DFT results

Ti3Ni7P4 in C2/m was studied in DFT-r2SCAN, where its interband ε_2 averaged over 800–2500 nm equals 35.
Mg3IrBi in Pmma, No. 51 was studied in DFT-r2SCAN, where its interband ε_2 averaged over 800–2500 nm equals 17.
PdPtGa in Pnma, No. 62 was studied in DFT-r2SCAN, where its interband ε_2 averaged over 800–2500 nm equals 36.
SrCu4P2 in R-3m, No. 166 was studied in DFT-r2SCAN, where its interband ε_2 averaged over 800–2500 nm equals 5.8.
Within DFT-r2SCAN, AlTi4N3 in P63/mmc, No. 194 is found to have an interband ε_2 averaged over 800–2500 nm of 47.
Within DFT-r2SCAN, YCo2B2C in I4/mmm, No. 139 is found to have an interband ε_2 averaged over 800–2500 nm of 33.
Within DFT-r2SCAN, Sc2RhAl in P4/mmm, No. 123 is found to have an interband ε_2 averaged over 800–2500 nm of 27.
Fr2VI6 in R-3m, No. 166 was studied in r2SCAN+U+rVV10, where its interband ε_2 averaged over 800–2500 nm equals 1.0.